Bi3SbTe2Se4 (space group R3m) / r2SCAN+rVV10 / lowest optical vibration at Γ: 16 cm⁻¹ / highest vibration at Γ, with the longitudinal shift: 183 cm⁻¹ / mean frequency of the polar vibrations: 45 cm⁻¹
CaZnGa (space group P6₃/mmc) / DFT-PBEsol / formation energy: -0.4 eV/atom
gold(I) cyanide (space group R3m) / HSE06, on the structure from r2SCAN / electronic permittivity in HSE06: 3.53
Ta2Nb3S2 (space group I4/mmm) / r2SCAN, from the Fermi surface / mean plasma frequency: 3.72 eV
Tl₄OF₂ (space group C2/m) / r2SCAN+rVV10 / magnetic moment: 0.0 μB/atom
NbHSe₂ (space group P6₃/mmc) / optB86b-vdW / magnetic moment: 0.0 μB/atom
KBS₃ (space group Cc) / DFT-HSE06 / calculated least direct gap: 3.44 eV
PbPdF₈ (space group P1̄) / r2SCAN with spin-orbit coupling / spin splitting at the valence edge in r2SCAN: 0.000 meV / Rashba coefficient of the valence edge in r2SCAN: 0.00 eV Å / spin splitting at the conduction edge in r2SCAN: 0.000 meV / Rashba coefficient of the conduction edge in r2SCAN: 0.00 eV Å / valley splitting of the valence edge in r2SCAN: 0.000 meV
PbReO4I (space group P3m1) / r2SCAN+rVV10 / formation energy: -1.5 eV/atom
Ba₂ScAsO₆ (space group Fm3̄m) / DFT-r2SCAN / formation energy: -2.8 eV/atom
BaAuGe (space group P6̄m2) / phonons alone in PBEsol, at 300 K / mean free path of electrons at 300 K: 2.5 nm
CuBr-IV (space group P4/nmm) / optB86b-vdW / density: 5.52 g/cm³ / energy above competing phases: 52 meV/atom [observed: CuBr (zincblende, F-43m): density = 5.17 g/cm³]